The (010) surface of PdPtSi₂ (space group Pmc2₁, #26) (6.0 Å thin film) was studied in PET-OMAD-S (machine-learned potential), where its specific surface energy equals 2.12 J/m^2.
Within PET-OMat-S (machine-learned potential), the (010) surface of AuPdSn₈ (space group C222, #21) (11.5 Å thin film) is found to have a specific surface energy of 0.30 J/m^2.
The (100) surface of CdHf₄Pt (space group C2/m, #12) (11.5 Å thin film) was studied in PET-MAD-S 1.6 (machine-learned potential), where its specific surface energy equals 2.63 J/m^2.
The (010) surface of BaF₂I₂Sr (space group P2₁/m, #11) (9.1 Å thin film) was studied in GGA-PBE (remark: doubtful: it includes the strain energy of another functional's geometry), where its specific surface energy equals 0.27 J/m^2.